Computed values

Within r2SCAN, Cs2LiTaO4(010) (Cmc21) is found to have a valence band maximum below the vacuum level of 4.26 eV.
The (110) surface of HgGa2SiP4 (Pmn21) was studied in r2SCAN, where its valence band maximum below the vacuum level equals 5.45 eV.
Within r2SCAN, Ag2Ge2Sb2Se5S(101) (P21) is found to have a valence band maximum below the vacuum level of 5.56 eV.
ordered MgSe0.5S0.5(110) (I-42d) was studied in r2SCAN, where its valence band maximum below the vacuum level equals 6.49 eV.